Calculated properties

| Crystal | Symmetry | Case | Theory | Remark | Result |
|---|---|---|---|---|---|
| WSi2 (tungsten disilicide) | I4/mmm | dissolved Au, Δμi ≤ 0 and vacancy E_f ≥ 0 as the only bounds on the rich limits, no limits from other compounds | PBEsol on r2SCAN geometries | the same calculation in r2SCAN missed its lab check; may not be converged with the cell's size; this route is in doubt | equilibrium activation energy for diffusion by the W vacancy mechanism, relative to its most stable site (W-rich limit) 11.34 eV; W-rich equilibrium activation enthalpy of diffusion via V_Si, with its most stable site as the zero of energy 2.46 eV; Si-rich equilibrium activation enthalpy of diffusion via V_W, with its most stable site as the zero of energy 8.16 eV; equilibrium activation energy for diffusion by the Si vacancy mechanism, relative to its most stable site (Si-rich limit) 3.30 eV |
| WC (tungsten carbide) | P-6m2 | dissolved Na, Δμi ≤ 0 and vacancy E_f ≥ 0 as the only bounds on the rich limits, no limits from other compounds | RPBE on r2SCAN geometries | the same calculation in r2SCAN missed its lab check; may not be converged with the cell's size; this route is in doubt | equilibrium activation energy for diffusion by the W vacancy mechanism, relative to its most stable site (W-rich limit) 8.75 eV; C-rich equilibrium activation enthalpy of diffusion via V_W, with its most stable site as the zero of energy 8.35 eV |